First-principles data

compound  symmetry  system  theory  remark  largest spin moment on one atom [μB]
La6IrO12  R-3  -  r2SCAN+D3(BJ)-ATM  -  1.397
Hf3MnIr2  P4/mmm  (110) surface plane, 4.6 Å thick film  r2SCAN meta-GGA  -  3.528
Sr3VSi2O8  P-3m1  P replacing Si, 1/6 substitution  r2SCAN+D3(BJ)-ATM  -  2.484
TiAlO3  Pnma  -  HSE06 hybrid DFT  -  0.911
Cs2RuCl2Br4  I4/mmm  -  HSE06 hybrid DFT  -  1.455
Cu2As2O7  C2/c  -  r2SCAN meta-GGA  not the ground state  0.729
anti-ThCr2Si2-type Gd2BiO2  -  (100) surface plane, 7.7 Å thick film  DFT (PBEsol)  -  6.828
Cr2Se2ClI  Pmm2  2D sheet, 2 ML  HSEsol  -  3.138